DFT results

O in place of one N atom in the top plane of the N-terminated ε-TaN(10-11) surface / BEEF-vdW on rescaled rev-vdW-DF2 geometries (remark: the same calculation in rev-vdW-DF2 missed its lab check on pure metals) / substitution energy (O taken from gaseous H2O minus H2, N returned to gaseous NH3 minus 3/2 H2) -0.80 eV / segregation energy (from the like site 4.8 Å deep, negative if this site is favored) -1.33 eV
substitutional Ni on one Si site 1.9 Å below the Si-terminated NbSi2(10-12) surface / RPBE on rescaled rev-vdW-DF2 geometries (remark: the same calculation in rev-vdW-DF2 missed its lab check on pure metals) / substitution energy (Ni taken from ferromagnetic solid Ni, Si returned to solid Si) 0.98 eV / segregation energy (from the like site 4.1 Å deep, negative if this site is favored) -0.26 eV
substitutional Mg on one Si site 1.9 Å below the Si-terminated PtSi(011) surface, crystal axes b, a, c in order of increasing length / BEEF-vdW on rescaled rev-vdW-DF2 geometries (remark: the same calculation in rev-vdW-DF2 missed its lab check on pure metals) / substitution energy (Mg taken from solid Mg, Si returned to solid Si) 0.02 eV / segregation energy (from the like site 5.1 Å deep, negative if this site is favored) 0.50 eV
substitutional Ge at a top-layer Si site of the Si-terminated Mo3Si(110) surface / BEEF-vdW on rescaled rev-vdW-DF2 geometries (remark: the same calculation in rev-vdW-DF2 missed its lab check on pure metals) / substitution energy (Ge taken from solid Ge, Si returned to solid Si) -0.04 eV / segregation energy (from the like site 3.2 Å deep, negative if this site is favored) -0.76 eV
Sb in place of one Ru atom 4.2 Å below the Ru(0001) surface / r2SCAN+rVV10 on rescaled rev-vdW-DF2 geometries (remark: the same calculation in rev-vdW-DF2 missed its lab check on pure metals) / substitution energy (Sb taken from gaseous SbH3 minus 3/2 H2, Ru returned to solid Ru) -0.46 eV
substitutional Ga at the Ni site 2.1 Å below the Al/Ni-terminated NiAl(110) surface / rev-vdW-DF2 (remark: this method missed its lab check on pure metals) / substitution energy (Ga taken from gaseous GaH3 minus 3/2 H2, Ni returned to ferromagnetic solid Ni) -0.03 eV / segregation energy (from the like site 4.2 Å deep, negative if this site is favored) -0.46 eV
single molybdenum atom substituted into the copper lattice 5.4 Å beneath the (100) face / BEEF-vdW on rescaled rev-vdW-DF2 geometries (remark: the same calculation in rev-vdW-DF2 missed its lab check on pure metals) / substitution energy (Mo taken from solid Mo, Cu returned to solid Cu) 1.74 eV
O in place of one Zr atom 4.6 Å below the Si-terminated ZrSi2(021) surface, axes c < a < b, O relaxes off the site / BEEF-vdW on rescaled rev-vdW-DF2 geometries (remark: the same calculation in rev-vdW-DF2 missed its lab check on pure metals) / substitution energy (O taken from gaseous H2O minus H2, Zr returned to solid Zr) 4.35 eV
chlorine replacing one molybdenum atom 2.3 Å below the tetragonal MoSi2(110) surface terminated by molybdenum and silicon, Cl shifts off the site during geometry optimization / r2SCAN+rVV10 on rescaled rev-vdW-DF2 geometries (remark: the same calculation in rev-vdW-DF2 missed its lab check on pure metals; a host atom moved far off its site; metastable, as a structure with a displaced host atom lies over 1 eV lower) / substitution energy (Cl taken from gaseous HCl minus ½ H2, Mo returned to solid Mo) 7.07 eV / segregation energy (from the like site 4.6 Å deep, negative if this site is favored) -0.47 eV
Br-doped Ta(110) (one substitutional Br in the topmost layer), Br shifts off the site during geometry optimization / r2SCAN+rVV10 on rescaled rev-vdW-DF2 geometries (remark: the same calculation in rev-vdW-DF2 missed its lab check on pure metals) / substitution energy (Br taken from gaseous HBr minus ½ H2, Ta returned to solid Ta) -1.57 eV / segregation energy (from the like site 4.6 Å deep, negative if this site is favored) -3.99 eV
single sulfur atom substituted into the rhodium lattice 5.2 Å beneath the (110) face / rev-vdW-DF2 (remark: this method missed its lab check on pure metals) / substitution energy (S taken from gaseous H2S minus H2, Rh returned to solid Rh) 0.82 eV
one fluorine atom incorporated on the tungsten sublattice of tetragonal WSi2 at 5.1 Å below the silicon-terminated (112) face, F shifts off the site during geometry optimization / r2SCAN+rVV10 on rescaled rev-vdW-DF2 geometries (remark: the same calculation in rev-vdW-DF2 missed its lab check on pure metals) / substitution energy (F taken from gaseous HF minus ½ H2, W returned to solid W) 3.86 eV
substitutional Hf at the Sc site 0.2 Å below the Al/Sc-terminated Al3Sc(111) surface / RPBE on rescaled rev-vdW-DF2 geometries (remark: the same calculation in rev-vdW-DF2 missed its lab check on pure metals) / substitution energy (Hf taken from solid Hf, Sc returned to solid Sc) 0.08 eV / segregation energy (from the like site 4.9 Å deep, negative if this site is favored) -0.03 eV
N in place of one Si atom 5.4 Å below the Sc-terminated ScSi(010) surface, axes c < a < b, N relaxes off the site / rev-vdW-DF2 (remark: this method missed its lab check on pure metals) / substitution energy (N taken from gaseous NH3 minus 3/2 H2, Si returned to solid Si) 1.56 eV
Mo substituting for Ru in amorphous Ru46W28N26, site-averaged / PBEsol on r2SCAN geometries (remark: not checked against measurements; a learned potential made the glass; only 2 sites gave a value) / substitution energy (against bulk Mo and bulk Ru) -0.58 eV
B in place of one Ni atom in the top plane of the ferromagnetic Ni(100) surface / rev-vdW-DF2 (remark: this method missed its lab check on pure metals) / substitution energy (B taken from gaseous BH3 minus 3/2 H2, Ni returned to ferromagnetic solid Ni) -1.29 eV / segregation energy (from the like site 5.2 Å deep, negative if this site is favored) -0.85 eV
Ga in place of one Si atom 1.4 Å below the Si-terminated NiSi2(111) surface / RPBE on rescaled rev-vdW-DF2 geometries (remark: the same calculation in rev-vdW-DF2 missed its lab check on pure metals) / substitution energy (Ga taken from gaseous GaH3 minus 3/2 H2, Si returned to solid Si) -1.08 eV / segregation energy (from the like site 4.6 Å deep, negative if this site is favored) 0.26 eV
Br-doped Mo(111) (one substitutional Br in the topmost layer), Br shifts off the site during geometry optimization / r2SCAN+rVV10 on rescaled rev-vdW-DF2 geometries (remark: the same calculation in rev-vdW-DF2 missed its lab check on pure metals; metastable, as the impurity lies lower away from the site) / substitution energy (Br taken from gaseous HBr minus ½ H2, Mo returned to solid Mo) -1.68 eV / segregation energy (from the like site 5.2 Å deep, negative if this site is favored) -5.98 eV
F substituting for one Ta atom at a depth of 1.2 Å in Si-terminated TaSi2(10-12), F shifts off the site during geometry optimization / r2SCAN+rVV10 on rescaled rev-vdW-DF2 geometries (remark: the same calculation in rev-vdW-DF2 missed its lab check on pure metals; metastable, as the impurity lies over 1 eV lower away from the site) / substitution energy (F taken from gaseous HF minus ½ H2, Ta returned to solid Ta) 2.20 eV / segregation energy (from the like site 4.2 Å deep, negative if this site is favored) -2.32 eV
single iodine atom substituted into the aluminum lattice 4.7 Å beneath the (111) face / rev-vdW-DF2 (remark: this method missed its lab check on pure metals) / substitution energy (I taken from gaseous HI minus ½ H2, Al returned to solid Al) 2.10 eV
substitutional Pt at the Co site 4.1 Å below the Al/Co-terminated CoAl(110) surface / rev-vdW-DF2 (remark: this method missed its lab check on pure metals) / substitution energy (Pt taken from solid Pt, Co returned to ferromagnetic solid Co) -0.55 eV
substitutional Cu at the Si site 2.5 Å below the Ni/Si-terminated NiSi(111) surface, crystal axes b, a, c in order of increasing length / RPBE on rescaled rev-vdW-DF2 geometries (remark: the same calculation in rev-vdW-DF2 missed its lab check on pure metals; run without spin, though it may be magnetic) / substitution energy (Cu taken from solid Cu, Si returned to solid Si) 1.23 eV / segregation energy (from the like site 4.9 Å deep, negative if this site is favored) 0.10 eV
substitutional P at the Ti site 3.8 Å below the Si/Ti-terminated Ti5Si3(0001) surface / BEEF-vdW on rescaled rev-vdW-DF2 geometries (remark: the same calculation in rev-vdW-DF2 missed its lab check on pure metals) / substitution energy (P taken from gaseous PH3 minus 3/2 H2, Ti returned to solid Ti) 1.82 eV
phosphorus substituting for a single rhodium atom 0.5 Å beneath the silicon-terminated (011) surface of RhSi in the MnP structure, off-site relaxation of P, indices for a cell with b < a < c / rev-vdW-DF2 (remark: this method missed its lab check on pure metals) / substitution energy (P taken from gaseous PH3 minus 3/2 H2, Rh returned to solid Rh) 1.19 eV
Si in place of one Al atom 2.2 Å below the Al/Ir-terminated IrAl(110) surface / BEEF-vdW on rescaled rev-vdW-DF2 geometries (remark: the same calculation in rev-vdW-DF2 missed its lab check on pure metals) / substitution energy (Si taken from solid Si, Al returned to solid Al) 0.65 eV / segregation energy (from the like site 4.4 Å deep, negative if this site is favored) -0.34 eV
Ti substituting for Ru in amorphous Ru70Ta30, site-averaged / PBEsol on r2SCAN geometries (remark: not checked against measurements; a learned potential made the glass) / substitution energy (against bulk Ti and bulk Ru) -0.61 eV
Cl substituting for one Co atom at a depth of 0.7 Å in Si-terminated CoSi2(111) / RPBE on rescaled rev-vdW-DF2 geometries (remark: the same calculation in rev-vdW-DF2 missed its lab check on pure metals; the thin clean slab is slightly more stable with its upper planes slid; metastable, as the impurity lies over 1 eV lower away from the site) / substitution energy (Cl taken from gaseous HCl minus ½ H2, Co returned to ferromagnetic solid Co) 3.33 eV / segregation energy (from the like site 3.8 Å deep, negative if this site is favored) -0.88 eV
O in place of one Nb atom in the top plane of the Nb(110) surface, O relaxes off the site / r2SCAN+rVV10 on rescaled rev-vdW-DF2 geometries (remark: the same calculation in rev-vdW-DF2 missed its lab check on pure metals; metastable, as the impurity lies lower away from the site) / substitution energy (O taken from gaseous H2O minus H2, Nb returned to solid Nb) -1.28 eV / segregation energy (from the like site 4.6 Å deep, negative if this site is favored) -1.39 eV
single Si_Al defect 2.3 Å beneath the Al-terminated (001) surface of θ-CuAl2 / r2SCAN+rVV10 on rescaled rev-vdW-DF2 geometries (remark: the same calculation in rev-vdW-DF2 missed its lab check on pure metals) / substitution energy (Si taken from solid Si, Al returned to solid Al) 0.62 eV / segregation energy (from the like site 4.7 Å deep, negative if this site is favored) 0.03 eV
Au substituting for Ta in amorphous Ta50Si20N30, site-averaged / PBEsol on r2SCAN geometries (remark: not checked against measurements; a learned potential made the glass) / substitution energy (against bulk Au and bulk Ta) 2.09 eV
ferromagnetic Co(0001) slab with one C-for-Co substitution 4.0 Å below the surface, C shifts off the site during geometry optimization / RPBE on rescaled rev-vdW-DF2 geometries (remark: the same calculation in rev-vdW-DF2 missed its lab check on pure metals) / substitution energy (C taken from gaseous CH4 minus 2 H2, Co returned to ferromagnetic solid Co) 3.77 eV
W in place of one Ti atom 0.2 Å below the TiN(100) surface / BEEF-vdW on rescaled rev-vdW-DF2 geometries (remark: the same calculation in rev-vdW-DF2 missed its lab check on pure metals) / substitution energy (W taken from solid W, Ti returned to solid Ti) 3.33 eV / segregation energy (from the like site 4.2 Å deep, negative if this site is favored) -0.24 eV